First-principles data

CrPt₃Cu₂ (Cmmm) was studied in r2SCAN meta-GGA, where its states at the Fermi level per eV per atom of its element (Cr 3d) equals 1.02, its states at the Fermi level per eV per atom of its element (Pt 5d) equals 0.56 and its states at the Fermi level per eV per atom of its element (Cu 3d) equals 0.25.